Task: estimate the RPBE//rev-vdW-DF2 result for the reaction Zr(CH3CH(CH2)CH3)CpCl2* + H* → ZrCpCl2* + CH3CH(CH3)CH3* on Al-terminated D023-ZrAl3(110).
Answer: activation barrier from the separately adsorbed reactants 0.37 eV

Q: What does rev-vdW-DF2 give for an ordered monolayer of the carboxylic acid C7H5F9O2 (R-COOH → RCOO* + H*, R = 1H,1H,2H,2H-perfluorohexyl, H* on a surface anion) on pristine α-Al₂O₃(0001) (remark: this kind of calculation missed its lab check; at one density or more, includes a rearrangement of the surface; at one density or more, a surface atom has sunk, which raises the work function, and another form may be as low)?
A: The packing density with the lowest energy per molecule (out of 2.04, 2.56 and 3.41) is 2.04 molecules/nm².

Task: estimate the HSE06 on r2SCAN geometries result for an O atom (bonded to 3 In; 3.95 Å from the defect) at an O vacancy with one H 3.9 Å away (charge -1; as H on metal; the missing O was bonded to 2 In and 1 Ga; the metals nearest to the vacant site are In at 1.6 Å, In at 2.0 Å, In at 2.9 Å, In at 3.5 Å and Ga at 3.5 Å) in low-density amorphous InGaZnO₄ (5.24 g/cm³) (remark: such values missed their lab check; a learned potential made the glass; metals trap two of the electrons, and in HSE06 such forms are almost never as stable as charge +1).
Answer: quadrupole coupling C_Q of ¹⁷O 3.79 MHz

Q: What does DFT (r2SCAN) give for an O atom (bonded to 4 In; 3.05 Å from the defect) at interstitial H (charge +1; as a hydroxyl; nearest metals In at 2.7 Å, In at 2.7 Å, In at 2.7 Å, In at 3.2 Å and In at 3.2 Å) in amorphous In-Ga-Zn oxide (In:Ga:Zn = 10:1:1) (remark: such values missed their lab check; a learned potential made the glass; the structure isn't a minimum in HSE06)?
A: The quadrupole coupling C_Q of ¹⁷O is 2.41 MHz and the field-gradient asymmetry η is 0.87.